Calculated properties

r2SCAN run on colquiriite-type LiSAF, at a temperature of 300 K finished: force from third-order IFCs as % of that from second-order IFCs at classical thermal displacements = 18, 100 × τ_4ph⁻¹/τ_total⁻¹ for heat-carrying modes = 12, percentage contribution of tunneling to thermal conductivity = 22
r2SCAN run on potassium erbium tungstate in C2/c, No. 15, at a temperature of 600 K finished: force from third-order IFCs as % of that from second-order IFCs at classical thermal displacements = 20, 100 × τ_4ph⁻¹/τ_total⁻¹ for heat-carrying modes = 18, percentage contribution of tunneling to thermal conductivity = 33
r2SCAN run on Ti3B4 in Immm, No. 71, at a temperature of 600 K finished: force from third-order IFCs as % of that from second-order IFCs at classical thermal displacements = 17, 100 × τ_4ph⁻¹/τ_total⁻¹ for heat-carrying modes = 2, percentage contribution of tunneling to thermal conductivity = 1
r2SCAN run on AgHf2TeO8 in Cmmm, No. 65, at a temperature of 600 K finished: force from third-order IFCs as % of that from second-order IFCs at classical thermal displacements = 19, 100 × τ_4ph⁻¹/τ_total⁻¹ for heat-carrying modes = 10, percentage contribution of tunneling to thermal conductivity = 9
r²SCAN+rVV10 run on CuBe2GaTe4 in I-42m, No. 121, at a temperature of 600 K finished: force from third-order IFCs as % of that from second-order IFCs at classical thermal displacements = 26, 100 × τ_4ph⁻¹/τ_total⁻¹ for heat-carrying modes = 20, percentage contribution of tunneling to thermal conductivity = 1
r²SCAN+rVV10 run on ordered GeSe0.5S0.5 in P2_1/m, No. 11, at a temperature of 300 K finished: force from third-order IFCs as % of that from second-order IFCs at classical thermal displacements = 19, 100 × τ_4ph⁻¹/τ_total⁻¹ for heat-carrying modes = 10, percentage contribution of tunneling to thermal conductivity = 2
r2SCAN run on Ba5Re3O15Cl in P63cm, at 300 K finished: force from third-order IFCs as % of that from second-order IFCs at classical thermal displacements = 15, 100 × τ_4ph⁻¹/τ_total⁻¹ for heat-carrying modes = 15, percentage contribution of tunneling to thermal conductivity = 38
r2SCAN run on Sr-åkermanite (strontium magnesium disilicate), at a temperature of 300 K finished: force from third-order IFCs as % of that from second-order IFCs at classical thermal displacements = 14, 100 × τ_4ph⁻¹/τ_total⁻¹ for heat-carrying modes = 9, percentage contribution of tunneling to thermal conductivity = 17